1. Si dangling bond (backed by two Si and one O) with added OH near the interface of HfO2 on Si(001), 0.5 Å into the silicon from its upper (001) interface with HfO2 (interface 1): HISS (remark: one site in one model; the site was built around H, so may be tight; a lower structure may be missing; not checked against measurements) passivation reaction energy (negative if exothermic) exchanging atoms with O2 molecules and H2 molecules (Fermi level at mid-gap of Si) -5.07 eV, reaction energy for passivation by H2O with release of 1/2 H2 (E_F at Si mid-gap, negative = exothermic) -2.31 eV
2. Ge dangling bond (backed by two Ge and one O) with added OH near the interface of SiO2 on Ge(001), distance from interface 1 into the Ge: 0.6 Å: DFT (r2SCAN) (remark: one site in one model; the site was built around H, so may be tight; a lower structure may be missing; not checked against measurements) passivation reaction energy (negative if exothermic) exchanging atoms with O2 molecules and H2 molecules (Fermi level at mid-gap of Ge) -3.23 eV, reaction energy for passivation by H2O with release of 1/2 H2 (E_F at Ge mid-gap, negative = exothermic) -0.74 eV
3. Si dangling bond (backed by three N) with added OH near the interface of Si3N4 on the polar faces of GaN, Si3N4/GaN interface #2 (N-polar, (000-1)), 1.0 Å on the amorphous Si3N4 side: hybrid DFT (HSE06) (remark: one site in one model; the site was built around H, so may be tight; a lower structure may be missing; not checked against measurements) passivation reaction energy (negative if exothermic) exchanging atoms with O2 molecules and H2 molecules (Fermi level at mid-gap of GaN) -3.70 eV, passivation reaction energy (negative if exothermic) from H2O, releasing 1/2 H2 (Fermi level at mid-gap of GaN) -1.09 eV
4. Si dangling bond (backed by two Si and one O) with added OH near the interface of HfO2/SiO2 on Si(001), 0.6 Å into the silicon from its upper (001) interface with SiO2 (interface 1): DFT (r2SCAN) (remark: one site in one model; the site was built around H, so may be tight; a lower structure may be missing; not checked against measurements) passivation reaction energy (negative if exothermic) exchanging atoms with O2 molecules and H2 molecules (Fermi level at mid-gap of Si) -4.50 eV, reaction energy for passivation by H2O with release of 1/2 H2 (E_F at Si mid-gap, negative = exothermic) -2.02 eV
5. As dangling bond (backed by one Al, one Ga and one In) with added OH near the interface of Al2O3 on As-terminated In0.5Ga0.5As(001), 0.8 Å from interface 2 on the In0.5Ga0.5As side, bottom As-terminated In0.5Ga0.5As(001) surface in contact with Al2O3: HISS (remark: one site in one model; the defect moves or rebonds away from this site; the site was built around H, so may be tight; a lower structure may be missing; the passivant doesn't stay bonded at the defect; not checked against measurements) passivation reaction energy (negative if exothermic) exchanging atoms with O2 molecules and H2 molecules (Fermi level at mid-gap of In0.5Ga0.5As) -3.05 eV, passivation reaction energy (negative if exothermic) from H2O, releasing 1/2 H2 (Fermi level at mid-gap of In0.5Ga0.5As) -0.29 eV
6. Si dangling bond (backed by three Si) with added OH near the interface of Al2O3 on Si(001), 0.9 Å into the silicon from its upper (001) interface with Al2O3 (interface 1): DFT (r2SCAN) (remark: one site in one model; the site was built around H, so may be tight; a lower structure may be missing; the passivant also bonds to other atoms; not checked against measurements) passivation reaction energy (negative if exothermic) exchanging atoms with O2 molecules and H2 molecules (Fermi level at mid-gap of Si) -4.16 eV, reaction energy for passivation by H2O with release of 1/2 H2 (E_F at Si mid-gap, negative = exothermic) -1.67 eV
7. Si dangling bond (backed by three O) with added OH near the interface of SiO2 on Si(001), at a depth of 3.1 Å in amorphous SiO2 from interface 1: DFT (r2SCAN) (remark: one site in one model; the site was built around H, so may be tight; a lower structure may be missing; not checked against measurements) passivation reaction energy (negative if exothermic) exchanging atoms with O2 molecules and H2 molecules (Fermi level at mid-gap of Si) -5.72 eV, reaction energy for passivation by H2O with release of 1/2 H2 (E_F at Si mid-gap, negative = exothermic) -3.24 eV